Calculated properties

antimony-doped β-Ga2O3 (C2/m) at a doping level of 6.3×10²⁰ cm⁻³ (1.67% of the gallium sites), neutral dopants periodically arranged on Cs sites with 6-fold oxygen coordination, undoped lattice constants from r2SCAN, SOC omitted; DFT (r2SCAN) (remark: not checked against measurements; another form is close in energy, and other methods may prefer it); computed mean energy of the Sb s level in the gap (above the valence band edge) 2.23 eV; computed bottom of the Sb s level in the gap (above the valence band edge) 2.10 eV; computed top of the Sb s level in the gap (above the valence band edge) 2.26 eV; filling of the Sb s level in the gap 100 %; share on Sb of the Sb s level in the gap 34 %
β-Ga2O3 (C2/m) with Sb on 8.33% of the Ga sites (3.2×10²¹ cm⁻³), periodic array of neutral dopants, site beside 6 O, at the undoped r2SCAN lattice, site symmetry m, no spin-orbit coupling; LAK on r²SCAN geometries (remark: not checked against measurements); computed mean energy of the Sb s level in the gap (above the valence band edge) 2.43 eV; computed bottom of the Sb s level in the gap (above the valence band edge) 1.92 eV; computed top of the Sb s level in the gap (above the valence band edge) 2.62 eV; filling of the Sb s level in the gap 100 %; share on Sb of the Sb s level in the gap 36 %